bare MgO (100) substrate, surface Mg atom (bonded to 5 O, and to F of the adsorbate; 0.1 Å above the adsorbate-free surface's top heavy atom; one of 2 alike) beside intact adsorbed ClF3, at a coverage of 0.71/nm² / PBEsol ΔSCF on r2SCAN+rVV10 geometries (remark: its lab check passed, but had no case like this; its calibration, in a metal, may not carry over; at best metastable, as a reacted form is lower) / Mg 2p3/2 core-level binding energy (CLBE, from the surface's pre-adsorption vacuum level, aligned to one measured peak): 53.68 eV
distorted cubic TaN(100) without adsorbates, Mg atom (bonded to 7 C, and to N of the surface) of intact adsorbed MgCp2, at a coverage of 0.65/nm² / PBEsol ΔSCF on r2SCAN+rVV10 geometries (remark: its lab check passed, but had no case like this; the thin slab distorts; the surface is metastable, as it has a lower form; partly dissociated, with a bond stretched by over 18%; the slab is probably too thin, so it may be 0.4 eV off; its calibration, in a metal, may not carry over) / Mg 2p3/2 BE (vs. E_F, one-point calibration to experiment): 51.18 eV
bare, unpassivated (-111) surface of the monoclinic polymorph of ZrO₂, Mg atom (bonded to 3 C, and to 3 O of the surface) of intact adsorbed MgCp2, at a coverage of 0.75/nm² / r2SCAN ΔSCF on r2SCAN+rVV10 geometries (remark: its lab check passed, but had no case like this; partly dissociated, with a bond stretched by over 18%; its calibration, in a metal, may not carry over) / Mg 2p3/2 core-level binding energy (CLBE, from the surface's pre-adsorption vacuum level, aligned to one measured peak): 55.22 eV
HfO₂(-111) (monoclinic, hydroxylated, 2.3 terminal OH + 2.3 bridging OH + 2.3 H₂O per nm²), Mg atom (in C5H5Mg; bonded to 5 C, and to 3 O of the surface) of the adsorbed product of the step O-H* + MgCp2 → O-Mg(C5H5)* + CpH, at a coverage of 0.76/nm² / HSE06 ΔSCF on r2SCAN+rVV10 geometries (remark: its lab check passed, but had no case like this; its calibration, in a metal, may not carry over; the product may have lower forms) / Mg 2p3/2 core-level binding energy (CLBE, from the surface's pre-adsorption vacuum level, aligned to one measured peak): 55.04 eV
Si0.5Ge0.5(100)-(2×1), with one Cl on each dimer atom, Mg atom (in C5H5Mg; bonded to 5 C, and to 2 Cl of the surface) of reacted MgCp2 (turned into C10H10ClMg (with Cl from the slab, on Cl and Si)), coverage 0.82 per nm² / PBEsol ΔSCF on r2SCAN+rVV10 geometries (remark: its lab check passed, but had no case like this; one random arrangement of the alloy; its calibration, in a metal, may not carry over; other products may be lower) / Mg 2p3/2 core-level binding energy (CLBE, from the surface's pre-adsorption vacuum level, aligned to one measured peak): 56.00 eV